Calculated properties

Calculations on Σ5 (210)[001] symmetric tilt grain boundary of Cu3Au-type Al3Sc with substitutional Ta on Sc sites (0.89 solute atoms per nm²) with PBEsol (remark: not checked against measurements) yield a segregation energy from the same sort of site in bulk Al3Sc (negative if bound) (most stable site) of -0.14 eV.